First-principles data

At the r²SCAN+rVV10 level, TaFeTe3 (P2_1/m) shows a barrier to sliding of 4.29 meV/Å². At the r²SCAN level, β-Li2TiO3 (C2/c) shows a shear modulus of 80 GPa and a Young's modulus of 196 GPa. According to DD-RSH-CAM with spin-orbit coupling, InAsO3 (Pnma) has a calculated excess of the least direct gap over the band gap by DD-RSH-CAM of 0.17 eV. According to HSE06, Y16C7BiS8 (P-1) has a density of 5.17 g/cm³ and an energy above competing phases of 69 meV/atom. Experimentally, Al3Sc2Gd3O12 (Ia-3d) has a density of 5.822 g/cm³ (single crystal). According to r²SCAN, Al3Sc2Gd3O12 garnet has a density of 5.78 g/cm³, an energy above competing phases of -13 meV/atom and a cohesive energy of 6.91 eV/atom. At the r²SCAN level, Cu3O5B (P2_1/c) shows a magnetic moment of 0.00 μB/atom. According to r²SCAN+rVV10, the (001) surface of Ga8AsP7Se32 (I222) has a surface energy of 0.18 J/m2. At the r²SCAN level, Ge2Te3 (C2/m) shows a bulk modulus of 9 GPa.